Calculated properties

Compound & System & Functional & Remark & ΔH_rxn(298 K) [eV] \\
\hline
TaCl5 (g) + 5 Al(CH3)3 (g) = Ta (s) + 5 Al(CH3)2Cl (g) + 5 CH3 (g) & - & ωB97M-V with measured sublimation enthalpies & this method missed its lab check & 5.85 \\
the reaction Ir(EtCp)(cod)(g) + 27/8 HCHO(g) → Ir(s) + 21/8 cyclo[C(CHCH3)CHCHCHCH](g) + 27/8 H2O(g) & cod: 1,5-cyclooctadiene & ωB97M-V with measured sublimation enthalpies & this method missed its lab check & -1.13 \\